First-principles data

Calculations on a Ga atom (with a share of the trapped electrons; neighbours O at 1.84, 1.97 and 2.02 Å; nearest metal Zn at 2.58 Å; 1.48 Å from the defect) at an O vacancy holding one H (charge -1; as H on metal; the missing O was bonded to 1 In and 2 Ga; nearest metals Ga at 1.5 Å, Zn at 1.6 Å, Zn at 2.3 Å, Ga at 2.5 Å and Ga at 3.0 Å) in am-InGaZnO4 with r2SCAN (remark: such values missed their lab check; a learned potential made the glass; metals trap two of the electrons, and in HSE06 such forms are almost never as stable as charge +1) yield a C_Q(⁷¹Ga) of -29.6 MHz and an asymmetry ηQ of the quadrupole coupling tensor of 0.56.
With r2SCAN, we obtain for a Ga atom (bonded to 5 O at 1.84 to 2.18 Å) in amorphous In-Ga oxide (In:Ga = 1:1) (defect-free, quenched sample 1) (remark: such values missed their lab check; a learned potential made the glass) a C_Q(⁷¹Ga) of -15.3 MHz and an asymmetry ηQ of the quadrupole coupling tensor of 0.50.